InGaZnO4 with an amorphous structure, Ga atom (bonded to 4 O at 1.82 to 1.91 Å), defect-free, quenched sample 2 by r2SCAN with semicore states (remark: such values missed their lab check; a learned potential made the glass; the sign means little, as η is near 1) => ⁷¹Ga quadrupole coupling constant (C_Q) 9.9 MHz